Crystal  Symmetry  Functional  Result
Zr2CoIr2CuAl2  P-4m2, #115  DFT-r2SCAN  quadrupole coupling size (Co) 1.64 MHz; highest NQR line (Co) 0.352 MHz; field gradient Vzz (Cu) -0.31 ×10²¹ V/m²; field gradient's asymmetry (Cu) 0.00; quadrupole coupling size (Cu) 1.67 MHz; highest NQR line (Cu) 0.837 MHz
Ba2CrPaS6  P2_1/c, #14  DFT-r2SCAN  elastic constant (C46) -0.2 GPa
YNi4Au3O12  Im-3, #204  r²SCAN+U  permittivity at 633 nm (ε1) 3.4; permittivity at 633 nm (ε2) 2.6
La4Rh7Sb6  Im-3m, #229  DFT-r2SCAN  volume 21.4 Å³/atom
Cu2GaSnTe4  I-42m, #121  r²SCAN+rVV10  quadrupole coupling size (Ga) 8.80 MHz; highest NQR line (Ga) 4.40 MHz; field gradient Vzz (Sn) 0.94 ×10²¹ V/m²; field gradient's asymmetry (Sn) 0.00; field gradient Vzz (Te) -25.3 ×10²¹ V/m²; field gradient's asymmetry (Te) 0.75
SrIr2Ga2B  P4/mmm, #123  DFT-r2SCAN  formation energy -0.58 eV/atom
SrMnGe3  P6_3/mmc, #194  DFT-r2SCAN  mean Bader charge (Sr) 1.34 e; mean Bader charge (Mn) 0.52 e; mean Bader charge (Ge) -0.62 e
LaYSe3  Pnma, #62  r²SCAN+rVV10  shear modulus 33.7 GPa; Young's modulus 87.3 GPa; Poisson ratio 0.29; density 5.89 g/cm³; hydrostatic bulk modulus 70.2 GPa; universal anisotropy index 0.52
HfVGe  P4/nmm  DFT-r2SCAN  nearest neighbours (V–Ge) 2.59 Å; nearest neighbours (Hf–Ge) 2.73 Å
La2PdSi  Amm2  DFT-r2SCAN  elastic constant (C11) 94.3 GPa; elastic constant (C12) 49.3 GPa; elastic constant (C13) 41.7 GPa; elastic constant (C22) 105 GPa; elastic constant (C23) 55.6 GPa; elastic constant (C33) 57.6 GPa
CsCdUI6  P312, #149  r²SCAN+U  electron mass (in the ab plane) 0.93 m_e; electron mass (along c) 1.9 m_e
Tl2SeS4  C2/m  r²SCAN+rVV10  electron mass (at 15° from c) 0.25 m_e; electron mass (along b) 0.26 m_e; electron mass (at 15° from the normal to the bc plane) 0.71 m_e
Y(HSeO3)(SeO3)·2H2O  P2_12_12_1, #19  r²SCAN+rVV10  bulk over shear modulus 1.97; longitudinal sound speed 4.32 km/s; transverse sound speed 2.38 km/s; mean sound speed 2.65 km/s; Debye temperature 353 K; minimum lattice thermal conductivity 1.0 W/(m K)
MoPd5Cu4  P4/mmm, #123  DFT-r2SCAN  bulk modulus 187 GPa
Y5Ga2Te  I4/mcm, #140  DFT-r2SCAN  field gradient Vzz (Ga) 5.47 ×10²¹ V/m²; field gradient's asymmetry (Ga) 0.55; quadrupole coupling size (Ga) 22.6 MHz; highest NQR line (Ga) 11.9 MHz; field gradient Vzz (Te) 7.10 ×10²¹ V/m²; field gradient's asymmetry (Te) 0.00
CsBBr4  Cmcm, #63  r²SCAN+rVV10  gap slope with pressure -71.5 meV/GPa; calculated gap slope with log volume 0.63 eV; calculated least direct gap slope with log volume 0.63 eV; hydrostatic bulk modulus 8.9 GPa
CuTiTaS4  Imma  DFT-r2SCAN  resistivity times mean free path along worst axis 44.2 ×10⁻¹⁶ Ω m²
Ba2Au4SnSb3  P-4m2, #115  r²SCAN+rVV10  mean Bader basin volume (Ba) 26.8 Å³; mean Bader basin volume (Au) 26.3 Å³; mean Bader basin volume (Sn) 24.5 Å³; mean Bader basin volume (Sb) 26.3 Å³
Ca2PtGe  P21/m  DFT-r2SCAN  colour CIELAB (L*) 72; colour CIELAB (a*) 0.00; colour CIELAB (b*) 16; colour CIELAB (C*) 16
Y5Co5In  Cmcm, #63  DFT-r2SCAN  net magnetic moment 0.00 μB/atom
ZrGeMoO6  P4_2nm, #102  DFT-HSE06  sizes of the largest moments within atomic spheres (Mo) 1.08 μB
Zr3NiRu2  P4/mmm, #123  DFT-r2SCAN  states at the Fermi level 0.38 per eV per atom
LiHgO  C2/m, #12  r²SCAN + spin-orbit coupling  valence spin splitting 0.00 meV; valence spin splitting coefficient α 0.00 eV Å; conduction spin splitting 0.00 meV; conduction spin splitting coefficient α 0.00 eV Å
RbLiPbCl4  P2_1/m, #11  r²SCAN+rVV10  mean Bader charge (Rb) 0.87 e; mean Bader charge (Li) 0.89 e; mean Bader charge (Pb) 1.35 e; mean Bader charge (Cl) -0.78 e